DFT results

Cr3Pd13 (#38)
functional: DFT-r2SCAN
total magnetic moment per atom: 0.00 μ_B/atom

Cu2AgSn (#225)
functional: DFT-r2SCAN
interband ε2 at 3 eV: 14
interband ε2 at 5 eV: 6.7